First-principles data

With GGA-PBEsol, we obtain for TiCdPAs (R3m) an elastic stiffness c13 of 49.39 GPa, an elastic stiffness c33 of 63.01 GPa and an elastic stiffness c44 of 6.37 GPa.